{"formula": "α-cristobalite SiO2(101) slab bearing 4.9 single silanols (≡Si-OH) per square nanometer of surface", "case": "band of the antisymmetric N-C stretch of CH3 bonded to N (3 modes per cell) at the reacting site after the step Mg-O-H* + Hf(NMe2)4 → Mg-O-Hf(NMe2)3* + HNMe2 (earlier: MgCp2 binds at O-H and loses Cp as CpH, then H2O replaces the grafted group's Cp with OH, releasing CpH), 1.6 nm² per periodic cell", "xc": "r2SCAN+rVV10", "remark": "not checked against measurements; the product may have lower forms", "surface-normal component of the infrared intensity per cell [km/mol]": 45}
{"formula": "stepped Ag(100) surface with a single Sb adatom at a close-packed step", "xc": "transition-state theory on RPBE with r2SCAN+rVV10's prefactor", "remark": "the same calculation in r2SCAN+rVV10 missed its lab check on barriers", "periphery-diffusion hopping rate per path along the foot of the step at 25 °C [s⁻¹]": 3.4e+06, "periphery-diffusion hopping rate per path along the foot of the step at 100 °C [s⁻¹]": 5.1e+07, "periphery-diffusion hopping rate per path along the foot of the step at 250 °C [s⁻¹]": 1.1e+09, "periphery-diffusion hopping rate per path along the foot of the step at 400 °C [s⁻¹]": 6.2e+09}
{"formula": "single interstitial Sb atom in a-Mo2C", "case": "seeded in the largest open-volume sites and relaxed, site-averaged", "xc": "PBEsol on r2SCAN geometries", "remark": "the same calculation in r2SCAN missed its lab check; a learned potential made the glass; other atoms move most in some hops; single hops understate the barrier to diffusion", "lowest single-hop migration barrier [eV]": 1.82, "solution energy at the easiest hop's saddle against bulk Sb [eV]": 3.19}
{"formula": "hydrogenated amorphous silicon (a-Si:H) containing 10% hydrogen (H12Si108 supercell)", "case": "one H2 molecule, at one cell's bottleneck, in a ring of 13 Si atoms, centred 1.4 Å from the nearest atom of the undisturbed glass, closest contact H to H 1.62 Å, at the transition state", "xc": "r2SCAN+rVV10", "remark": "a learned potential made the glass; for the intact gas, which may also react with the glass", "highest harmonic vibrational wavenumber of the guest in the rigid glass [cm⁻¹]": 4300, "2nd highest harmonic vibrational wavenumber of the guest in the rigid glass [cm⁻¹]": 770, "3rd highest guest harmonic frequency in the frozen-host approximation [cm⁻¹]": 470, "harmonic wavenumber ν̃ of the 4th highest guest mode in a rigid glass matrix [cm⁻¹]": 250}
{"formula": "amorphous In-Ga-Zn oxide (In:Ga:Zn = 2:3:1)", "case": "In atom (bonded to 5 O and 1 H; to 6 O without the defect; 2.44 Å from the defect) at interstitial H (charge -1; as H on metal; nearest metals Zn at 1.7 Å, Zn at 2.0 Å, In at 2.4 Å, In at 2.8 Å and Ga at 3.6 Å)", "xc": "DFT-r2SCAN", "remark": "such values missed their lab check, which had only other elements; a learned potential made the glass; usually not the lowest form at this charge; includes a lasting rearrangement of the glass", "indium-115 quadrupolar coupling C_Q [MHz]": 192, "asymmetry parameter η of the electric field gradient tensor": 0.47}
{"formula": "Sn-decorated Σ9 [1-10] (221) symmetrical tilt GB in CsCl-type NiAl (Sn on Ni sites)", "case": "solute coverage of 4.06 nm⁻²", "xc": "LAK + Landauer transport", "remark": "the same calculation in r2SCAN missed its lab check on pure metals' clean boundaries; a lower structure may exist; may not be converged", "excess specific resistance relative to the clean boundary [fΩ m²]": 0.22, "RA product [fΩ m²]": 1.40, "1 − T̄ (T̄ = mean electron transmission probability) [%]": 59.7, "area-normalised Landauer conductance, G/A [×10¹⁵ S/m²]": 0.4264}
{"formula": "Si on C's site near the interface of nitrided SiO2 on the polar faces of 4H-SiC", "case": "3.1 Å into the 4H-SiC from interface 2, the C face, (000-1), of 4H-SiC against nitrided SiO2, at a site bonded to 4 Si, Fermi level at the VBM of 4H-SiC, against Si and graphite", "xc": "DFT-HSE06", "remark": "one site in one model; not checked against measurements", "E_f (q = 0) [eV]": 3.32, "E_f (q = -1) [eV]": 6.34, "E_f (q = -2) [eV]": 8.78}
{"formula": "IrSi", "sg": "Pnma", "case": "Mo-for-Si substitution, chemical-potential range limited by precipitation of the pure elements or by vacancies forming spontaneously, without other compounds as competing phases", "xc": "DFT-r2SCAN", "remark": "not checked against measurements", "Mo impurity formation energy in the Ir-rich limit, referenced to bulk Mo [eV]": 1.05, "Mo impurity formation energy in the Si-rich limit, referenced to bulk Mo [eV]": 2.52}
{"formula": "a-HfO2 (6.7 OH/nm²)", "case": "Cl atom (bonded to In; accepting an H bond from O; one of 2 alike) of intact adsorbed InCl3, adsorbed at an areal density of 0.84/nm²", "xc": "PBEsol ΔSCF on r2SCAN+rVV10 geometries", "remark": "not checked against measurements; one small patch, and a learned potential made the glass", "Cl 2p3/2 binding energy minus that of Cl bonded to In in gaseous InCl3 [eV]": -2.75}
{"formula": "Cu2O", "sg": "Pn-3m", "case": "Cl on O's site next to interstitial H, charge 0, C1 symmetry, local vibrational mode: the 3rd highest of 3", "xc": "DFT-r2SCAN", "remark": "the structure may be metastable in r2SCAN; may depend on the cell's size and k-points", "harm. freq. [cm⁻¹]": 947}
{"formula": "rutile TiO2", "sg": "P4_2/mnm", "case": "Ru-for-Ti substitution, charge +2, spin 1, about C2 symmetry, nucleus: Ti with 6 O at 1.83 to 2.12 Å, 3.04 Å from the atom with the most spin, mean of 2 alike", "xc": "PBEsol on HSE06 geometries", "remark": "not checked against measurements", "quadrupole coupling constant eQV_zz/h for titanium-47 [MHz]": -14.1}
{"formula": "Si(100)(2×1) with 0.5 ML OH and 0.5 ML H paired on each dimer, with OH confined to one side of the row", "case": "N atom (in a molecule with no bond to the surface; bonded to 2 H and N; accepting an H bond from O; one of 2 alike) of intact adsorbed N2H4, adsorbed at an areal density of 0.85/nm²", "xc": "r2SCAN on r2SCAN+rVV10 geometries", "remark": "the surface is metastable, as it has a lower form", "Bader charge on N in the ground state [e]": -0.84, "Bader charge of N with the core hole (hole charge included) [e]": -0.97, "Bader electron gain ΔN of the adsorbate in response to core ionization (overestimates the transferred charge)": 0.16, "highest minus lowest initial-state N 1s core-level shift (CLS) among like atoms [eV]": 0.08}
{"formula": "Th diffusion along the Ir Σ5(001) twist GB (fcc)", "xc": "RPBE", "remark": "the same calculation in r2SCAN missed its lab check", "Ea along [310], with any defect formation energy included [eV]": 4.09, "Ea along [-130], with any defect formation energy included [eV]": 4.09, "activation energy difference relative to bulk diffusion, along the easiest direction [eV]": 1.23, "effective boundary activation energy with segregation, Qgb + E_seg, minus the bulk activation energy (lowest-Q direction) [eV]": -2.02}
{"formula": "a-C:H (36 at.% H, C96H54)", "case": "reaction C=C + NH3 → C(NH2)-CH of one molecule with one C=C bond, chosen C=C bond of 1.32 Å (attacked C: 3 C neighbours, other C: 3 C neighbours at 116° and 126° to the bond)", "xc": "PBE0-D3(BJ) on r2SCAN+rVV10 geometries", "remark": "the glass is a bond-switching model", "theoretical band gap at Γ of the host cell before the molecule is added [eV]": 3.52, "theoretical Γ-point electronic gap of the cell in the initial state (molecule in place, not yet reacted) [eV]": 3.50, "theoretical E_LUMO − E_HOMO at Γ for the TS cell [eV]": 3.13, "theoretical cell bandgap at the Γ point after the reaction [eV]": 3.40}
{"formula": "ordered In0.25Al0.75As", "sg": "P-43m", "case": "P-for-In substitution, ordered alloy", "xc": "r2SCAN with HSE06 band edges", "(+/2+) level relative to the valence band maximum [eV]": 0.80, "(+/2+) level's depth below the conduction band minimum [eV]": 1.35, "(0/+) level relative to the valence band maximum [eV]": 1.20, "(0/+) level's depth below the conduction band minimum [eV]": 0.95, "(-/0) level relative to the valence band maximum [eV]": 1.85, "(-/0) level's depth below the conduction band minimum [eV]": 0.30}
{"formula": "ordered Mg0.75Cd0.25Te", "sg": "P-43m", "case": "Ru-for-Cd substitution, alloy with ordered site occupancies, growth conditions best suited to forming the defect, μ_Ru − μ_Ru(elemental) = 0 eV, μ_Cd − μ_Cd(elemental) = -0.41 eV", "xc": "r2SCAN+rVV10 with HSE06 band edges", "remark": "an unsure finite-size correction; not checked against measurements", "formation energy E_f of the defect with charge +3 for a Fermi level at the top of the valence band [eV]": 2.15}
{"formula": "dissociation of adsorbed CH3CCHC(CH2)O into adsorbed CH2C(O)CHC and CH3 on the Al-terminated Ni2Al3(10-11) surface", "xc": "optB88-vdW//rev-vdW-DF2", "remark": "the same calculation in rev-vdW-DF2 missed its lab check", "ETS − EIS, with the adsorbed reactant as initial state [eV]": 0.96}
{"formula": "amorphous In-Zn oxide (In:Zn = 1:3)", "case": "In atom (bonded to 5 O; 3.88 Å from the defect) at an O vacancy with one H 4.1 Å away (charge -1; as H on metal; the missing O was bonded to 1 In and 3 Zn; the metals nearest to the vacant site are In at 1.4 Å, Zn at 1.8 Å, Zn at 2.1 Å, Zn at 2.7 Å and Zn at 3.3 Å)", "xc": "DFT-r2SCAN", "remark": "not checked against measurements; a learned potential made the glass; it may ionize in a larger cell; metals trap two of the electrons, and in HSE06 such forms are almost never as stable as charge +1; without the cell's charged background, about 0.2 eV higher per unit of positive charge; with the core hole its sign may differ", "initial-state ΔBE(In 1s) vs. the In mean in the defect-free film [eV]": 0.32, "initial-state contribution to the In 1s binding energy shift, referenced to the same atom with no defect present [eV]": 0.03}
{"formula": "single Ge impurity atom in amorphous BN with sp² bonding", "case": "EF halfway between the valence and conduction band edges", "xc": "HSE06 on r2SCAN geometries", "remark": "not checked against measurements; the glass is a bond-switching model; no lower charge was tried; the guest binds to a flaw of the glass in some cells", "energetically favored charge state [e]": 0.00}
{"formula": "GaN", "case": "F-Sn pair (F(i)–Sn(Ga)), charge 0, Cs symmetry, local vibrational mode: the 3rd highest of 6, mostly of atoms other than the defect's F", "xc": "DFT-r2SCAN", "remark": "may lie within the host's longitudinal optical band", "harm. freq. [cm⁻¹]": 785, "harmonic vibrational frequency with one ¹⁴N atom 2.35 Å from the defect's F replaced by ¹⁵N [cm⁻¹]": 765}
{"formula": "sandwich of non-crystalline Al2O3 between TiN(001) slabs (oxygen content raised by 5.2 atoms per nm²)", "case": "N atom (bonded to 5 Ti at 2.04 to 2.20 Å; 2.3 Å from the defect's centre; in the electrode's outer plane) at Si on Al's site (2.2 Å into the amorphous Al2O3 from the electrode's outer plane) in a stack", "xc": "r2SCAN ΔSCF", "remark": "atoms' shifts narrowly missed their lab check; one small model of the interface; the stack has a lower, rebuilt form", "N 1s BE shift vs. the same atom without the defect [eV]": 0.05}
{"formula": "RuSi", "sg": "Pm-3m", "case": "Li migration by the vacancy mechanism, on Si's site, paired with a vacancy of Si", "xc": "DFT-r2SCAN", "Q_Bader(Li), lowest-energy state [e]": 0.84, "magnetic moment of the lithium atom in the minimum-energy configuration [Bohr magnetons]": 0, "ground-state relaxation volume [Å3]": -8.1, "shortest Li-Ru distance in the lowest-energy state [Å]": 2.57, "shortest Li-Si distance in the lowest-energy state [Å]": 2.82}
{"formula": "Cu", "sg": "Fm-3m", "case": "ordered alloy with P substituting for 1 of 16 Cu atoms, Cu15P, neutral, Im-3m symmetry", "xc": "DFT-r2SCAN", "lattice constant a_avg expressed for the parent unit cell [Å]": 3.580}
{"formula": "unsupported (100) nanosheet comprising 6 cationic layers of orthorhombic Pca21-ZrO2", "case": "c-polar, 1×2 surface cell (51 Å²), clean faces, 2 Ga_Zr + 1 V_O, in the middle of the film", "xc": "LDA on r2SCAN+rVV10 geometries", "remark": "not checked against measurements; the doped film is only metastable", "doping energy per Ga atom, β-Ga2O3 source and m-ZrO2 sink [eV per Ga]": 0.985, "size of the change in the vacuum-level discontinuity caused by doping [eV]": 0.63}